γ-Ti₃O₅ (C2/c) / r2SCAN+U / mean Ti Bader volume 7.8 Å³ / mean O Bader volume 12.8 Å³
Ti₃GaN (Pm-3m) / r2SCAN / mean Ti Bader volume 11.1 Å³ / mean Ga Bader volume 24.0 Å³ / mean N Bader volume 11.4 Å³
V₃Te₄Se₂ (C2/m) / r2SCAN+rVV10 / mean V Bader volume 11.0 Å³ / mean Te Bader volume 32.3 Å³ / mean Se Bader volume 28.8 Å³
V₁₁Ga (Immm) / r2SCAN / mean V Bader volume 13.2 Å³ / mean Ga Bader volume 17.9 Å³
InP3O9 (Cc) / r2SCAN / mean In Bader volume 11.3 Å³ / mean P Bader volume 2.8 Å³ / mean O Bader volume 16.7 Å³
Ce3Y5N8 (R-3m) / r2SCAN / mean Ce Bader volume 17.4 Å³ / mean Y Bader volume 13.4 Å³ / mean N Bader volume 15.7 Å³
Ba₂SrWO₆ (C2/m) / r2SCAN / mean Ba Bader volume 23.8 Å³ / mean Sr Bader volume 15.5 Å³ / mean W Bader volume 8.5 Å³ / mean O Bader volume 14.5 Å³
Sc₄PS₄ (I4/m) / r2SCAN / mean Sc Bader volume 10.4 Å³ / mean P Bader volume 30.9 Å³ / mean S Bader volume 26.6 Å³
Cu₂Au₇Al₂ (C2/m) / r2SCAN / mean Cu Bader volume 11.8 Å³ / mean Au Bader volume 21.3 Å³ / mean Al Bader volume 6.4 Å³
BaCu₂RhF₈ (C2/m) / r2SCAN+U / mean Ba Bader volume 25.1 Å³ / mean Cu Bader volume 12.1 Å³ / mean Rh Bader volume 11.6 Å³ / mean F Bader volume 13.8 Å³
Sc2MgPd4Sn (R-3m) / r2SCAN / mean Sc Bader volume 10.5 Å³ / mean Mg Bader volume 5.7 Å³ / mean Pd Bader volume 22.7 Å³ / mean Sn Bader volume 19.6 Å³
RuIrZnGe (F-43m) / r2SCAN / mean Ru Bader volume 15.1 Å³ / mean Ir Bader volume 17.7 Å³ / mean Zn Bader volume 9.5 Å³ / mean Ge Bader volume 11.6 Å³
Rh₉PdPt₂ (P4/mmm) / r2SCAN / mean Rh Bader volume 13.7 Å³ / mean Pd Bader volume 14.0 Å³ / mean Pt Bader volume 15.7 Å³
Ba₆RhPd₂Pt (R3) / r2SCAN / mean Ba Bader volume 35.2 Å³ / mean Rh Bader volume 43.4 Å³ / mean Pd Bader volume 44.5 Å³ / mean Pt Bader volume 44.6 Å³
BaSnGe₃O₉ (P-6c2) / r2SCAN / mean Ba Bader volume 27.2 Å³ / mean Sn Bader volume 9.6 Å³ / mean Ge Bader volume 8.0 Å³ / mean O Bader volume 16.4 Å³
La₃Cu₂Zn₇ (R-3m) / r2SCAN / mean La Bader volume 23.0 Å³ / mean Cu Bader volume 15.7 Å³ / mean Zn Bader volume 18.0 Å³
Mn₂FeSnN (P4/mmm) / r2SCAN / mean Mn Bader volume 11.2 Å³ / mean Fe Bader volume 11.6 Å³ / mean Sn Bader volume 22.1 Å³ / mean N Bader volume 10.0 Å³
ScAgZn14 (Amm2) / r2SCAN / mean Sc Bader volume 11.2 Å³ / mean Ag Bader volume 18.8 Å³ / mean Zn Bader volume 15.2 Å³
C₈H₇CuF₃N₄O₄S (Cc) / r2SCAN+rVV10 / mean Cu Bader volume 10.9 Å³ / mean C Bader volume 8.8 Å³ / mean O Bader volume 17.1 Å³ / mean N Bader volume 12.2 Å³ / mean H Bader volume 5.0 Å³ / mean S Bader volume 4.9 Å³
YSc₂ZrN₄ (P2/m) / r2SCAN / mean Y Bader volume 12.0 Å³ / mean Sc Bader volume 9.1 Å³ / mean Zr Bader volume 11.4 Å³ / mean N Bader volume 14.2 Å³
La₄CuAl (P2₁/m) / r2SCAN / mean La Bader volume 28.4 Å³ / mean Cu Bader volume 28.8 Å³ / mean Al Bader volume 33.9 Å³
ZrPt5Al (P4/mmm) / r2SCAN / mean Zr Bader volume 11.4 Å³ / mean Pt Bader volume 19.6 Å³ / mean Al Bader volume 4.4 Å³
YMo₂SiC (Cmcm) / r2SCAN / mean Y Bader volume 14.5 Å³ / mean Mo Bader volume 16.6 Å³ / mean Si Bader volume 17.9 Å³ / mean C Bader volume 14.9 Å³
PdPtAu2 (R3m) / r2SCAN / mean Pd Bader volume 15.4 Å³ / mean Pt Bader volume 16.7 Å³ / mean Au Bader volume 16.5 Å³